Calculated properties

a free-standing (-111) film of 6 cation layers cut from monoclinic (P21/c) Hf0.5Zr0.5O2, Hf and Zr in alternate planes, bare, doped with 1 Ge for Hf per 44 Å² cell, dopants in the outermost cation layer by one-shot HSE06 on r2SCAN+rVV10 orbitals and geometries (remark: not checked against measurements; the k-mesh can miss a band edge) → IE (dopant-side face) 7.38 eV, far-side ionization potential (IP) 7.59 eV, electron affinity χ on the dopant side 2.28 eV, EEA at the face opposite the dopant side 2.50 eV, theoretical Eg (counting any surface states) 5.09 eV
gaseous GaMe2(OSiH3) by PBE0-D3(BJ) → dipole moment of the molecule, μ 2.42 D, highest occupied molecular orbital eigenvalue, ε_HOMO -7.76 eV, theoretical HOMO–LUMO gap 7.17 eV, ZPVE 264.2 kJ mol⁻¹, molar entropy under standard conditions of pressure, 298 K 418 J/(mol K), harmonic wavenumber of the most intense infrared absorption 1021 1/cm
interstitial hydrogen near the interface between amorphous SiO2 and the underlying amorphous InGaZnO4, 5.7 Å into the amorphous SiO2 from interface 1, bonded to 1 O at charge +1, bonded to 1 Si at charge -1 by HSE06 (remark: one site in one model; its depth differs with its charge) → total spin magnetisation in charge state +1 0.00 μ_B, shortest bond length of the H atom, to O, charge state +1 0.971 angstrom, IAO charge on the hydrogen atom (q = +1) 0.42 e
amorphous Si3N4 with 4.3 NH2 and 4.3 NH per nm², reaction Mo(CO)6 → MoC6O6(NH2)* (in which the surface's Si-N bond parts, with what it took from the surface in brackets) at a full inhibitor layer of acetic acid (bound by AcOH + NH2* → C2H3O2* + NH3; 4.3 per nm²), 1.16 nm² cell, gas at 10 Pa by transition-state theory on r2SCAN+rVV10 (remark: not checked against measurements; its edge-sharing tetrahedra may be unusually reactive; one patch of a glass that a learned potential made; the slab has a lower form; with estimated vibrations) → log10 of the pre-exponential factor for the reaction from the adsorbed state in s⁻¹ at 250 °C 12.2, decadic logarithm of the rate coefficient in s⁻¹ for reaction out of the adsorbed state at 250 °C -3.5
HCN adsorbate on an ε-TaN(10-11) slab with N termination by detailed balance with unit sticking on r2SCAN+rVV10//rev-vdW-DF2 (remark: the same calculation in rev-vdW-DF2 missed its lab check on binding energies) → desorption rate constant at 200 °C, log10(k/s⁻¹) -21.1, desorption rate constant at 300 °C, log10(k/s⁻¹) -14.4, desorption rate constant at 400 °C, log10(k/s⁻¹) -9.7
gas-phase dissociative attachment (e + ClNO2 → O + ClNO⁻, anion made up of weakly associated fragments) by B2GP-PLYP-D3(BJ)//ωB97X-D3(BJ) (remark: not checked against measurements) → thermochemical reaction threshold ΔE(0 K) 0.75 eV
Zr-doped InGaZnO4 (R3m, 25% of Zn sites substituted, 3.1×10²¹ cm⁻³), crystal with Ga and Zn in separate layers, periodic array of neutral dopants, at the undoped r2SCAN lattice, no spin-orbit coupling by TASK on r2SCAN geometries (remark: not checked against measurements; the valence band edge is ill-defined) → valence band edge shift due to doping (lowest split component) -2.497 eV, spectral weight carried by the lowest component of the split valence band maximum 8 %, energy of the second-lowest VBM-derived level in the doped crystal relative to the undoped VBM -1.250 eV, weight of the second-lowest split VBM level in the spectral function 15 %, shift on doping of the third-lowest level into which the valence band edge splits -1.175 eV, spectral weight of the third-lowest level into which the valence band edge splits 11 %
clean GaN(0001)-2×2 with Ga adatoms, neutral Si atom on Ga's site, 1.05 nm² cell by RPBE//r2SCAN+rVV10 (remark: r2SCAN+rVV10 missed its lab check; the polar slab has an unscreened field) → segregation energy from the fifth atomic layer to an adatom's place (negative if favourable) 1.08 eV, segregation energy from the fifth atomic layer to the top atomic layer (a site that bears an adatom) (negative if favourable) 0.00 eV, segregation energy from the fifth atomic layer to the top atomic layer (a threefold site) (negative if favourable) 0.48 eV, segregation energy, E(atomic layer 3) − E(atomic layer 5) -0.49 eV
non-crystalline Ta2O5 confined between the (001) faces of two TiN electrodes, Ti atom (bonded to 5 N at 2.02 to 2.22 Å; in the electrode's outer plane) in a stack by r2SCAN (remark: one small model of the interface) → ground-state QTAIM charge of Ti 1.84 e
Si–H bond-breaking reaction of Si(GeH3)3–H, a cluster model for SiGe, with OH⁻(aq), 3 further explicit waters, etchant at 1 mol/L, associative path by ωB97M-V/SMD//B3LYP-D4 (remark: this method missed its lab check; in ωB97M-V/SMD it lies below a neighboring minimum, so is no barrier from that side) → ΔG(separated reactants → H-transfer TS3) at 25 °C 62.3 kJ mol⁻¹
reaction 13 Al(CH3CH(CH2)CH3)3(g) + 3 TiBr4(g) → Ti3Al(s) + 12 Al(CH3CH(CH2)CH3)2Br(g) + 15/2 CH3CH(CH3)CH3(g) + 15/2 CH3C(CH2)CH3(g) by rev-vdW-DF2 (remark: this method missed its lab check, putting depositions too far uphill) → ΔEel for the reaction -0.94 eV, reaction Gibbs energy at 200 °C with all gaseous species at partial pressures of 1 bar -9.91 eV, reaction Gibbs energy at 300 °C with all gaseous species at partial pressures of 1 bar -11.71 eV, reaction Gibbs energy at 400 °C with all gaseous species at partial pressures of 1 bar -13.47 eV
ordered Hf0.5Zr0.5O2 (Pc), Ge_Hf defect, polar orthorhombic phase, Hf and Zr in alternate (001) planes, charge +1, spin 1/2, about C1 symmetry, nucleus: Ge with 6 O at 1.89 to 1.98 Å, part of the defect, 1.89 Å from the atom with the most spin by PBEsol on HSE06 geometries (remark: the isotropic part lacks core polarization) → isotropic hyperfine coupling A_iso of the ⁷³Ge nucleus 12.4 MHz, ⁷³Ge axial hyperfine parameter b (defined by A∥ = a + 2b) 0.19 MHz
self-adsorbed atomic Co on Co(0001), 0.85 nm² cell by r2SCAN+rVV10//rev-vdW-DF2 (remark: not checked against measurements) → mean energy of formation per adsorbate from Co(s) at 1.2 per nm² 0.95 eV
one excess H2O in molecular or dissociated (2 OH) form in a-InGaZnO (In/Ga/Zn = 1/1/2), at a site beside a void where it rests at charge 0 as two hydroxyls, with O bonded to Ga at 1.87 Å, Zn at 2.03 Å, and O bonded to Zn at 2.04 Å, Zn at 2.19 Å, In at 2.19 Å, Fermi level at the conduction band minimum, against water vapour by HSE06 (remark: a learned potential made the glass; not checked against measurements, and a related check on crystals missed; without dispersion; one site in one model; includes a lasting rearrangement of the glass) → E_form, charge state 0 -0.77 eV
SiO2 (amorphous, dried, strained and exposed Si, free OH: 1.4/nm²), C atom (bonded to H and 2 C; one of 4 alike) of intact adsorbed benzotriazole, coverage 0.69 per nm² by PBEsol ΔSCF on r2SCAN+rVV10 geometries (remark: not checked against measurements; one small patch, and a learned potential made the glass; the surface is metastable, as it has a lower form) → core-level C 1s binding-energy shift (relative to C bonded to H and 2 C in gaseous benzotriazole, 1.38 and 1.40 Å from its heavy neighbours) 0.75 eV
In-Ga-Zn oxide (amorphous, 2:3:1 metal atomic ratio), O atom (bonded to 1 In, 1 Ga and 1 Zn at 1.80 to 2.10 Å), defect-free, quenched sample 1 by LAK on r2SCAN geometries (remark: such values missed their lab check; a learned potential made the glass) → ¹⁷O quadrupole coupling C_Q (eQV_zz/h) 4.75 MHz
amorphous SiN:H network in which H makes up 20% of the atoms (Si44N62H26 cell), one Ne atom, at one cell's bottleneck, in a ring of 8 Si and 8 N atoms, centred 1.87 Å from the nearest atom of the undisturbed glass, closest contact Ne to H 2.12 Å by r2SCAN on r2SCAN+rVV10 geometries (remark: not checked against measurements; the glass is a bond-switching model; the barrier is only a lower bound for its path; the top is approximate, as no saddle converged) → energy barrier for permeation from the gas phase to the highest saddle point on the most favourable path through the glass 1.27 eV, Ea for diffusion (highest transition state on the easiest route through the glass vs. the most stable site) 1.15 eV
InGaZnO4 (amorphous, quench rate = 3 K/ps), O atom (bonded to 3 In and 1 Ga at 1.83 to 2.34 Å), defect-free, quenched sample 3 by LAK on r2SCAN geometries (remark: such values missed their lab check; a learned potential made the glass) → ¹⁷O quadrupole coupling C_Q (eQV_zz/h) -2.45 MHz
oxidative addition reaction Rh(CH2CHCH2)(CO)2 + SiH2Cl2 → Rh(CH2CHCH2)(SiH2Cl)Cl(CO)2 in the gas phase by transition-state theory with Eckart tunneling on r2SCAN-D4//ωB97X-D3(BJ) (remark: the same calculation in ωB97M-V missed its lab check on rates; may be far slower at low pressure) → decadic logarithm of the reaction rate constant in cm³ per molecule per second at 100 °C in the high-pressure limit -24.3, decadic logarithm of the reaction rate constant in cm³ per molecule per second at 200 °C in the high-pressure limit -22.4, decadic logarithm of the reaction rate constant in cm³ per molecule per second at 300 °C in the high-pressure limit -21.2, decadic logarithm of the reaction rate constant in cm³ per molecule per second at 400 °C in the high-pressure limit -20.3
Ta4N3 (I4/mmm), Ni migration by the vacancy mechanism, an ordered alloy, on Ta's site, paired with a vacancy of Ta by PBEsol on r2SCAN geometries (remark: not checked against measurements; activation energies built on it missed their lab check) → migration energy in the (001) plane 4.14 eV, upper bound on the migration barrier for three-dimensional diffusion 4.24 eV, highest transition-state energy among the impurity hops, referenced to the ground-state impurity–vacancy complex 1.06 eV
filled Re3B-type V3PN, r2SCAN structure, axes a < c < b by r2SCAN + Boltzmann transport with a constant relaxation time (remark: this method missed its lab check on Hall coefficients for a constant mean free path) → low-field Hall coefficient R0 for H ∥ a at T = 295 K -1.53 ×10⁻¹⁰ m³/C, ordinary Hall effect (OHE) coefficient in a weak b-axis magnetic field at 295 K (negative for electrons) -3.04 ×10⁻¹⁰ m³/C, ordinary part of the weak-field Hall coefficient at 295 K for H//c (RH < 0 if electron-like) -4.32 ×10⁻¹⁰ m³/C, 295 K ordinary Hall coeff. (low field, avg. over directions, − for electrons, + for holes) -2.96 ×10⁻¹⁰ m³/C
tetragonal-phase ZrO2 with space group P42/nmc, clamped to the polar phase's (011) plane at +2% biaxial strain, in its own lowest orientation by r2SCAN+rVV10 → Bader charge of Zr (average) 2.69 e, Bader charge of O (average) -1.34 e
amorphous Al2O3 with 7.2 OH per nm², inhibitor layer of methanethiol (bound by MeSH + OH* → CH3S* + H2O), 1.11 nm² cell by HSE06-D3(BJ)//r2SCAN+rVV10 (remark: r2SCAN+rVV10 missed its lab check on layers' densities and losses; one patch of a glass that a learned potential made; the slab has a lower form) → reaction energy per newly adsorbed molecule as the surface density rises from 0 to 0.9 molecules/nm² 0.06 eV, reaction energy per newly adsorbed molecule as the surface density rises from 0.9 to 1.8 molecules/nm² 0.09 eV, reaction energy per newly adsorbed molecule as the surface density rises from 1.8 to 2.7 molecules/nm² 0.09 eV, reaction energy per newly adsorbed molecule as the surface density rises from 2.7 to 3.6 molecules/nm² 0.11 eV
aqueous conversion of [Zr(NH2O)(OH)(H2O)5]²⁺ (distorted dodecahedral, singlet, ligand bound by 1 O on N and 1 amine N) to [Zr(NH2O)(OH)(H2O)4]²⁺ (pentagonal bipyramidal, singlet, ligand bound by 1 O on N and 1 amine N), balanced by liquid water; ligand, in any protonation state: hydroxylamine by r2SCAN-D4/SMD//B3LYP-D4 with no outer waters (remark: not checked against measurements) → standard free energy change ΔG° at 25 °C -4.0 kJ mol⁻¹
GeH4/AlN(10-10), clean surface, coverage 1.08 per nm², intact by r2SCAN+rVV10 (remark: at best metastable, as a reacted form is lower in r2SCAN+rVV10) → distortion energy of the surface on adsorption 0.05 eV, adsorbate distortion energy 0.07 eV, interaction energy (E_int) of the distorted fragments, adsorbate and surface -0.69 eV, Ec^nl contribution to E_ads -0.18 eV, ΔZPE of adsorption 0.04 eV, harmonic wavenumber of the highest-frequency adsorbate mode 2221 1/cm
(010) facet of YF3, reaction Y* + 3 F* + CH3OH(g) → Y vacancy + YF2(OCH3)(g) + HF(g) at a top Y atom (originally bonded to 8 F), 1.66 nm² cell by r2SCAN+rVV10 (remark: this method missed its lab check on which materials etch) → overall energy of reaction per atom etched 7.13 eV
an extra Li atom in hydrogenated amorphous carbon (a-C:H) with 36% H, charge +1, Fermi level at mid-gap, mean over cells' lowest sites by HSE06 on r2SCAN geometries (remark: not checked against measurements; the glass is a bond-switching model) → solution energy relative to a free Li atom -1.49 eV
isolated W adatom on a pseudomorphic Ir monolayer on Ru(0001) by transition-state theory on RPBE with r2SCAN+rVV10's prefactor (remark: not checked against measurements; the added element's arrangement is assumed) → jump rate per path along the easiest diffusion direction at 25 °C 11 s⁻¹, jump rate per path along the easiest diffusion direction at 100 °C 2300 s⁻¹, jump rate per path along the easiest diffusion direction at 250 °C 940000 s⁻¹, jump rate per path along the easiest diffusion direction at 400 °C 2.7e+07 s⁻¹
NH3 + O → NH2 + OH reaction with all species adsorbed on Co/Si-terminated CoSi2(110) by harmonic transition-state theory on rev-vdW-DF2 (remark: this method missed its lab check on barriers; the saddle has no imaginary mode on a rigid slab) → log10 of the forward rate constant in s⁻¹ at 200 °C, per site at unit coverages 4.4, log10 of the forward rate constant in s⁻¹ at 300 °C, per site at unit coverages 5.8, log10 of the forward rate constant in s⁻¹ at 400 °C, per site at unit coverages 6.8, log10 of the reverse rate constant in s⁻¹ at 300 °C, per site at unit coverages 8.5
monoclinic HfO2 (P21/c), Si_Hf defect, neutral, Si relaxed off the site, 1e20 defects/cm³, averaged over directions by HSE06 (partly with r2SCAN force constants) + T-matrix and Boltzmann transport (remark: the same calculation in r2SCAN missed its lab check; the host's anharmonic force constants fit less well than usual) → phonon heat conductivity at a temperature of 200 K 13.5 W/mK, phonon heat conductivity at a temperature of 400 K 7.61 W/mK, phonon heat conductivity at a temperature of 600 K 5.50 W/mK
gas-phase reaction AlBr2I → AlBr2 + I by optB88-vdW//PBE0-D3(BJ) (remark: not checked against measurements) → reaction enthalpy ΔrH at T = 298 K 304.3 kJ mol⁻¹
the gas-phase reaction Cu(dmap)2 → Cu(dmap) + dmap, dmap: 1-dimethylamino-2-propoxide by a collision-limit estimate on ωB97M(2)//PBE0-D3(BJ) with Lindemann falloff (remark: not checked against measurements) → upper bound on the rate constant as log10(k/s⁻¹), 300 °C, 100 Pa N2 -10.2